Computed values

rev-vdW-DF2 gives RhCp(CO)2 adsorbed on Rh(111) precovered with 12.7 H per nm² (1.57 nm² cell) a nearest-neighbor distance from adsorbate Rh to surface Rh of 2.70 Å, a d(C_ads–Rh_surf), shortest of 1.95 Å, a longest Rh-C bond length in the adsorbate of 2.33 Å, a longest C-C bond length in the adsorbate of 1.44 Å and a d_C–O of the adsorbed species of 1.18 Å.